pair of neutral Ne and Hf atoms in vacuum, lowest state found, E(AB) − E(A) − E(B); scalar-relativistic MP2 (remark: not checked against measurements; lacks spin-orbit coupling, which matters here); interaction energy (1 Å apart): 74.86 eV; interaction energy (1.1 Å apart): 48.50 eV; interaction energy (1.2 Å apart): 31.43 eV; interaction energy (1.3 Å apart): 20.34 eV; interaction energy (1.4 Å apart): 13.20 eV; interaction energy (1.5 Å apart): 8.686 eV
an isolated pair of neutral Mg and Rh atoms, lowest electronic state found, relative to the separate atoms; scalar-relativistic LDA (remark: not checked against measurements); interaction energy (0.5 Å apart): 1035.4 eV; interaction energy (0.6 Å apart): 582.8 eV; interaction energy (0.7 Å apart): 350.9 eV; interaction energy (0.8 Å apart): 218.7 eV; interaction energy (0.9 Å apart): 138.3 eV; interaction energy (1 Å apart): 86.92 eV
an isolated pair of neutral C and Ba atoms, lowest electronic state found, relative to the separate atoms; scalar-relativistic r2SCAN (remark: not checked against measurements); interaction energy (0.45 Å apart): 940.1 eV; interaction energy (0.5 Å apart): 698.3 eV; interaction energy (0.6 Å apart): 401.0 eV; interaction energy (0.7 Å apart): 244.2 eV; interaction energy (0.8 Å apart): 154.9 eV; interaction energy (0.9 Å apart): 99.05 eV
pair of neutral V and Os atoms in vacuum, lowest state found, E(AB) − E(A) − E(B); scalar-relativistic Hartree-Fock (remark: not checked against measurements); interaction energy (0.3 Å apart): 9731.5 eV; interaction energy (0.35 Å apart): 6495.3 eV; interaction energy (0.4 Å apart): 4429.5 eV; interaction energy (0.45 Å apart): 3095.2 eV; interaction energy (0.5 Å apart): 2223.2 eV; interaction energy (0.6 Å apart): 1217.5 eV
an isolated pair of neutral Y and Pt atoms, lowest electronic state found, relative to the separate atoms; scalar-relativistic r2SCAN (remark: not checked against measurements; lacks spin-orbit coupling, which matters here); interaction energy (1.8 Å apart): -0.851 eV; interaction energy (2 Å apart): -4.465 eV
pair of neutral Kr and Hg atoms in vacuum, lowest state found, E(AB) − E(A) − E(B); scalar-relativistic CCSD(T) (remark: not checked against measurements); interaction energy (1.1 Å apart): 162.9 eV; interaction energy (1.2 Å apart): 107.2 eV; interaction energy (1.3 Å apart): 71.95 eV; interaction energy (1.4 Å apart): 49.07 eV; interaction energy (1.5 Å apart): 33.89 eV; interaction energy (1.6 Å apart): 23.67 eV
pair of neutral Cu and Pb atoms in vacuum, lowest state found, E(AB) − E(A) − E(B); scalar-relativistic ωB97M-V (remark: not checked against measurements); interaction energy (0.8 Å apart): 509.3 eV; interaction energy (0.9 Å apart): 315.3 eV
an isolated pair of neutral Ti and Te atoms, lowest electronic state found, relative to the separate atoms; scalar-relativistic PBE0 (remark: not checked against measurements); interaction energy (0.6 Å apart): 1059.6 eV; interaction energy (0.7 Å apart): 620.1 eV; interaction energy (0.8 Å apart): 389.0 eV; interaction energy (0.9 Å apart): 256.8 eV; interaction energy (1 Å apart): 173.2 eV; interaction energy (1.1 Å apart): 116.7 eV
pair of neutral Al and Ga atoms in vacuum, lowest state found, E(AB) − E(A) − E(B); scalar-relativistic MP2 (remark: not checked against measurements); interaction energy (0.5 Å apart): 796.0 eV; interaction energy (0.6 Å apart): 469.1 eV; interaction energy (0.7 Å apart): 276.1 eV; interaction energy (0.8 Å apart): 162.4 eV; interaction energy (0.9 Å apart): 98.88 eV; interaction energy (1 Å apart): 62.97 eV
pair of neutral Ar and Y atoms in vacuum, lowest state found, E(AB) − E(A) − E(B); scalar-relativistic r2SCAN (remark: not checked against measurements); interaction energy (1.2 Å apart): 65.06 eV; interaction energy (1.3 Å apart): 45.33 eV; interaction energy (1.4 Å apart): 31.79 eV; interaction energy (1.5 Å apart): 22.39 eV; interaction energy (1.6 Å apart): 15.76 eV; interaction energy (1.8 Å apart): 7.720 eV
pair of neutral Al and K atoms in vacuum, lowest state found, E(AB) − E(A) − E(B); scalar-relativistic r2SCAN (remark: not checked against measurements); interaction energy (0.125 Å apart): 12266.0 eV; interaction energy (0.15 Å apart): 8946.2 eV; interaction energy (0.2 Å apart): 5161.1 eV; interaction energy (0.25 Å apart): 3242.6 eV; interaction energy (0.3 Å apart): 2197.3 eV; interaction energy (0.35 Å apart): 1587.8 eV
an isolated pair of neutral S and Au atoms, lowest electronic state found, relative to the separate atoms; scalar-relativistic PBE0 (remark: not checked against measurements); interaction energy (0.3 Å apart): 7413.1 eV; interaction energy (0.35 Å apart): 4984.0 eV; interaction energy (0.4 Å apart): 3461.2 eV; interaction energy (0.45 Å apart): 2452.2 eV; interaction energy (0.5 Å apart): 1774.4 eV; interaction energy (0.6 Å apart): 991.9 eV
pair of neutral Pd and In atoms in vacuum, lowest state found, E(AB) − E(A) − E(B); scalar-relativistic PBE0 (remark: not checked against measurements); interaction energy (0.8 Å apart): 619.8 eV; interaction energy (0.9 Å apart): 387.4 eV; interaction energy (1 Å apart): 249.6 eV; interaction energy (1.1 Å apart): 162.4 eV; interaction energy (1.2 Å apart): 106.6 eV; interaction energy (1.3 Å apart): 69.39 eV
an isolated pair of neutral As and Br atoms, lowest electronic state found, relative to the separate atoms; scalar-relativistic r2SCAN (remark: not checked against measurements); interaction energy (1.2 Å apart): 57.68 eV; interaction energy (1.3 Å apart): 37.20 eV; interaction energy (1.4 Å apart): 23.30 eV; interaction energy (1.5 Å apart): 13.90 eV; interaction energy (1.6 Å apart): 7.614 eV; interaction energy (1.8 Å apart): 0.751 eV
an isolated pair of neutral B and Te atoms, lowest electronic state found, relative to the separate atoms; scalar-relativistic LDA (remark: not checked against measurements); interaction energy (1.6 Å apart): -2.523 eV; interaction energy (1.8 Å apart): -4.775 eV
pair of neutral Ba and Hf atoms in vacuum, lowest state found, E(AB) − E(A) − E(B); scalar-relativistic r2SCAN (remark: not checked against measurements); interaction energy (0.4 Å apart): 8516.4 eV; interaction energy (0.45 Å apart): 5873.6 eV; interaction energy (0.5 Å apart): 4188.6 eV; interaction energy (0.6 Å apart): 2283.3 eV; interaction energy (0.7 Å apart): 1302.7 eV; interaction energy (0.8 Å apart): 772.2 eV
pair of neutral Ni and Pb atoms in vacuum, lowest state found, E(AB) − E(A) − E(B); scalar-relativistic MP2 (remark: not checked against measurements; lacks spin-orbit coupling, which matters here; less sure, as one determinant describes the pair poorly); interaction energy (1.2 Å apart): 76.31 eV; interaction energy (1.3 Å apart): 48.52 eV; interaction energy (1.4 Å apart): 28.95 eV; interaction energy (2.2 Å apart): -1.598 eV
pair of neutral Br and Ir atoms in vacuum, lowest state found, E(AB) − E(A) − E(B); scalar-relativistic Hartree-Fock (remark: not checked against measurements); interaction energy (0.8 Å apart): 566.6 eV; interaction energy (0.9 Å apart): 351.3 eV; interaction energy (1 Å apart): 220.7 eV
an isolated pair of neutral Sn and Te atoms, lowest electronic state found, relative to the separate atoms; scalar-relativistic LDA (remark: not checked against measurements); interaction energy (0.8 Å apart): 735.2 eV; interaction energy (0.9 Å apart): 467.8 eV; interaction energy (1 Å apart): 295.4 eV; interaction energy (1.1 Å apart): 187.4 eV; interaction energy (1.2 Å apart): 120.3 eV; interaction energy (1.3 Å apart): 77.97 eV
pair of neutral Ti and Se atoms in vacuum, lowest state found, E(AB) − E(A) − E(B); scalar-relativistic PBE0 (remark: not checked against measurements); interaction energy (2 Å apart): -3.727 eV
pair of neutral He and Rh atoms in vacuum, lowest state found, E(AB) − E(A) − E(B); scalar-relativistic MP2 (remark: not checked against measurements); interaction energy (0.3 Å apart): 799.0 eV; interaction energy (0.35 Å apart): 557.0 eV; interaction energy (0.4 Å apart): 393.1 eV; interaction energy (0.45 Å apart): 281.2 eV; interaction energy (0.5 Å apart): 204.1 eV; interaction energy (0.6 Å apart): 112.5 eV
pair of neutral Rb and Lu atoms in vacuum, lowest state found, E(AB) − E(A) − E(B); scalar-relativistic MP2 (remark: not checked against measurements); interaction energy (2.8 Å apart): 1.089 eV; interaction energy (3 Å apart): 0.784 eV; interaction energy (3.25 Å apart): 0.397 eV
pair of neutral Mn and In atoms in vacuum, lowest state found, E(AB) − E(A) − E(B); scalar-relativistic PBE0 (remark: not checked against measurements); interaction energy (2.2 Å apart): 0.662 eV; interaction energy (2.4 Å apart): -0.228 eV; interaction energy (2.6 Å apart): -0.602 eV
pair of neutral Se and In atoms in vacuum, lowest state found, E(AB) − E(A) − E(B); scalar-relativistic CCSD(T) (remark: not checked against measurements); interaction energy (1.6 Å apart): 11.75 eV; interaction energy (1.8 Å apart): 2.868 eV; interaction energy (2 Å apart): -1.012 eV; interaction energy (2.2 Å apart): -2.462 eV